Computed values

r²SCAN+rVV10 gives the (131) face of La6Sb5Te (C2/m) (La6Sb5Te-terminated, with La6Sb5Te beneath) a Δz of surface La (positive away from the slab center) of -0.12 Å, a Δz of surface Sb (positive away from the slab center) of 0.06 Å and a Δz of surface Te (positive away from the slab center) of 0.09 Å.

r²SCAN predicts that the (110) face of Bi13O20 (I23) (terminated by half a plane of Bi, with 3 O beneath) has a Δz of surface Bi (positive away from the slab center) of -0.26 Å.

r²SCAN gives the (1-10) face of Ba2Cu2CrF12 (P-1) (F-terminated, with F, F and Cu beneath) a Δz of surface F (positive away from the slab center) of -0.32 Å.

r²SCAN gives the (103) face of YFe2Ge2 (I4/mmm) (Fe-terminated, with Ge beneath) a Δz of surface Fe (positive away from the slab center) of -0.46 Å.

r²SCAN gives the (100) face of TbMgCo4 (F-43m) (terminated by half a plane of Mg, with 2 Co beneath) a Δz of surface Mg (positive away from the slab center) of 0.00 Å.

r²SCAN predicts that the (101) face of Pd2Ag (I4/mmm) (terminated by half a plane of Ag, with Pd beneath) has a Δz of surface Ag (positive away from the slab center) of -0.04 Å.

r²SCAN+rVV10 gives the (100) surface of MgCd7Te8 (F-43m) (ending in half a plane of Cd over 4 Te) a Δz of surface Cd (positive away from the slab center) of -1.51 Å.

r²SCAN gives the (100) face of MnTa2Se4 (C2/m) (terminated by half a plane of Mn, with Se beneath) a Δz of surface Mn (positive away from the slab center) of -0.47 Å.

r²SCAN+rVV10 predicts that the (100) face of Sr2GaAsSe5 (Cmc2_1) (Sr2GaAsSe5-terminated, with Sr2GaAsSe5 beneath) has a Δz of surface Sr (positive away from the slab center) of -0.15 Å, a Δz of surface As (positive away from the slab center) of -0.36 Å and a Δz of surface Ga (positive away from the slab center) of -0.42 Å.

r²SCAN predicts that the (100) face of DyCu4Ag (F-43m) (terminated by half a plane of Ag, with 2 Cu beneath) has a Δz of surface Ag (positive away from the slab center) of -0.25 Å.

r²SCAN predicts that the (0001) face of Zr2SbP (P6_3/mmc) (terminated by half a plane of Sb, with Zr beneath) has a Δz of surface Sb (positive away from the slab center) of 0.05 Å.

r²SCAN+rVV10 gives the (10-1) surface of LaCeBr4 (P2/m) (ending in half a plane of Br over half a plane of Ce, half a plane of Br and LaBr2) a Δz of surface Br (positive away from the slab center) of 0.19 Å.

r²SCAN gives the (110) face of Li2O2 (C2/m) (Li-terminated, with O beneath) a Δz of surface Li (positive away from the slab center) of -0.09 Å.

r²SCAN+rVV10 predicts that the (111) face of TeSe2 (C2/m) (TeSe2-terminated, with TeSe2 beneath) has a Δz of surface Te (positive away from the slab center) of 0.00 Å.

r²SCAN predicts that the (0001) face of Mg2Ni3Ga (R-3m) (terminated by half a plane of Ga, with Mg beneath) has a Δz of surface Ga (positive away from the slab center) of -0.05 Å.

r²SCAN predicts that the (010) surface of GaO (Imm2) (ending in half a plane of O over Ga) has a Δz of surface O (positive away from the slab center) of -0.11 Å.

r²SCAN predicts that the (11-2) face of CaSn(AsO4)2 (C2/m) (O-terminated, with O beneath) has a Δz of surface O (positive away from the slab center) of -0.23 Å.

r²SCAN predicts that the (110) face of SrCu2O3 (Cmmm) (terminated by half a plane of O, with Cu, O and Sr beneath) has a Δz of surface O (positive away from the slab center) of -0.09 Å.

r²SCAN+rVV10 predicts that the (10-1) face of AgSeS2O8 (C2/m) (O-terminated, with 2 O beneath) has a Δz of surface O (positive away from the slab center) of -0.17 Å.

r²SCAN gives the (100) surface of Bi2TiO5 (Pnma) (ending in O over O and Bi) a Δz of surface O (positive away from the slab center) of -0.08 Å.

r²SCAN gives the (10-1) face of Sr2MnReO6 double perovskite (O-terminated, with O and O beneath) a Δz of surface O (positive away from the slab center) of -0.23 Å.

r²SCAN predicts that the (010) face of Pb5Zr2Ti3O15 (Pmm2) (terminated by half a plane of PbO, with ZrO2, PbO and TiO2 beneath) has a Δz of surface Pb (positive away from the slab center) of -0.26 Å and a Δz of surface O (positive away from the slab center) of -0.12 Å.

r²SCAN+rVV10 gives the (010) surface of La3InTe6 (Cmc21) (ending in 2 Te over Te) a Δz of surface Te (positive away from the slab center) of -0.07 Å.

r²SCAN+rVV10 gives the (01-18) face of NbS2 (R-3m) (terminated by S (out of NbS2), with NbS (out of NbS2) and NbS2 beneath) a Δz of surface S (positive away from the slab center) of -0.34 Å.

r²SCAN gives the (311) surface of rock-salt AgF (Fm-3m) (ending in half a plane of Ag over F) a Δz of surface Ag (positive away from the slab center) of -0.70 Å.

r²SCAN predicts that the (011) face of Ba3Sb2O6 (P-1) (Sb-terminated, with Ba beneath) has a Δz of surface Sb (positive away from the slab center) of -0.05 Å.

r²SCAN+rVV10 gives the (101) surface of Ba2SiS4 (Pnma) (ending in 2 S over Ba and S) a Δz of surface S (positive away from the slab center) of -0.03 Å.

r²SCAN+U predicts that the (10-10) face of PrCrTeO6 (P-31c) (terminated by Cr (out of CrTe), with half a plane of O, half a plane of O, Te (out of CrTe) and Pr2O4 beneath) has a Δz of surface Cr (positive away from the slab center) of -0.26 Å.

r²SCAN gives the (100) face of CaNiSi2 (Cmcm) (CaNiSi2-terminated, with CaNiSi2 beneath) a Δz of surface Ca (positive away from the slab center) of 0.04 Å and a Δz of surface Ni (positive away from the slab center) of -0.16 Å.

r²SCAN+rVV10 gives the (001) surface of PbTe3 (P4/nmm) (ending in 2 Te over Pb) a Δz of surface Te (positive away from the slab center) of -0.06 Å.

r²SCAN gives the (001) face of BaMgSi (Pnma) (Ba-terminated, with Si beneath) (remark: The ionisation energy lies outside the usual range, so it may be wrong) a Δz of surface Ba (positive away from the slab center) of -0.20 Å.

r²SCAN+U predicts that the (10-11) face of Mn2TiO6 (P-31m) (O-terminated, with O and Mn beneath) has a Δz of surface O (positive away from the slab center) of -0.03 Å.